Computed values

r²SCAN+rVV10 gives a free-standing (111) slab of polar orthorhombic (Pca21) ZrO2 with 5 cation layers (bulk P ∥ c, 1×2 cell, 1 × [OH⁻(ads) on the +P face, H⁺(ads) on the −P face] per 92 Å² cell) (remark: not checked against measurements; includes the effect of the field from its faces' net charge) a surface excess stress per side of the slab, parallel to the 7.17 Å cell axis (negative if compressive) of 4.01 N/m, an excess in-plane normal force per unit width per face perpendicular to the 7.17 Å cell edge (positive in tension) of 3.01 N/m and an absolute off-diagonal in-plane component of the excess stress tensor per face, with one axis along the 7.17 Å cell edge of 0.09 N/m.